First-principles data

Formula & System & Theory & Remark & Thermochemical threshold energy at 0 K [eV] \\
\hline
the gas-phase dissociative electron attachment e⁻ + TaCl4I → TaCl3I⁻ + Cl & - & B2GP-PLYP-D3(BJ)//ωB97X-D3(BJ) & not checked against measurements & 1.79 \\
gas-phase dissociative ionization e⁻ + MoO(OEt) → MoO⁺ + OEt + 2 e⁻ & - & B2GP-PLYP-D3(BJ)//ωB97X-D3(BJ) & not checked against measurements; a ground state's spin is unsure; a structure keeps a stray imaginary mode & 12.05 \\
gas-phase ion-pair formation e⁻ + MgCl(OEt) → MgCl⁻ + OEt⁺ (rearranged) + e⁻ & - & ωB97M-V//ωB97X-D3(BJ) & not checked against measurements & 8.67 \\
the gas-phase dissociative ionization e⁻ + YMe2 → YMe⁺ + CH3 + 2 e⁻ & - & PBE0-D3(BJ)//ωB97X-D3(BJ) & not checked against measurements & 8.49 \\
gas-phase dissociative ionization e⁻ + CuCp(PMe3) → CuCp⁺ + PMe3 + 2 e⁻ & - & PBE0-D3(BJ)//ωB97X-D3(BJ) & not checked against measurements & 9.74 \\
the gas-phase ion-pair formation e⁻ + SeF2 → SeF⁺ + F⁻ + e⁻ & - & r²SCAN-D4//ωB97X-D3(BJ) & not checked against measurements & 10.02 \\
gas-phase ion-pair formation e⁻ + Mo(vinyl)F5 → Mo(vinyl)F4⁺ + F⁻ + e⁻ & - & r²SCAN-D4//ωB97X-D3(BJ) & not checked against measurements & 9.02 \\
gas-phase ion-pair formation e⁻ + Co(tmeda) → Co⁻ + tmeda⁺ + e⁻ & tmeda: tetramethylethylenediamine & ωB97M-V//ωB97X-D3(BJ) & not checked against measurements; far from the other functionals; a ground state's spin is unsure & 7.27 \\
dissociative electron ionisation of an isolated CHF$_{2}$CF$_{2}$CHF$_{2}$ molecule into CHF$_{2}$CF$_{2}$CF$_{2}$⁺, atomic hydrogen and 2 outgoing electrons & parent molecule: 1,1,2,2,3,3-hexafluoropropane & B2GP-PLYP-D3(BJ)//ωB97X-D3(BJ) & this method's mean absolute error is over its lab check's limit & 13.18 \\
dissociative electron ionisation of an isolated PCl$_{2}$(SH) molecule into PCl(SH)⁺, atomic chlorine and 2 outgoing electrons & - & PBE0-D3(BJ)//ωB97X-D3(BJ) & not checked against measurements & 11.22 \\
dissociative (e, 2e) ionisation of an isolated Al(allyl) molecule into a singly charged aluminum cation and neutral allyl & - & CCSD(T)//ωB97X-D3(BJ) & not checked against measurements & 8.62 \\
gas-phase dissociative ionization e⁻ + Pd(acac) → Pd⁺ + acac + 2 e⁻ & acac: acetylacetonato & PBE0-D3(BJ)//ωB97X-D3(BJ) & not checked against measurements & 10.91 \\
the gas-phase dissociative ionization e⁻ + Si(nPr)(OMe)3 → Si(OMe)3 + nPr⁺ (rearranged) + 2 e⁻ & - & ωB97M-V//ωB97X-D3(BJ) & not checked against measurements & 11.16 \\
gas-phase dissociative electron attachment e⁻ + Hf(MeCp) → Hf + MeCp⁻ & - & B2GP-PLYP-D3(BJ)//ωB97X-D3(BJ) & not checked against measurements; spin-contaminated; an atom's spin-orbit lowering may be too small & 2.62 \\
the gas-phase dissociative ionization e⁻ + SnHEt3 → SnEt3⁺ + H + 2 e⁻ & - & B2GP-PLYP-D3(BJ)//ωB97X-D3(BJ) & not checked against measurements & 9.21 \\
the gas-phase dissociative ionization e⁻ + As(OMe)2 → As(OMe)⁺ + OCH3 + 2 e⁻ & - & PBE0-D3(BJ)//ωB97X-D3(BJ) & not checked against measurements & 10.94 \\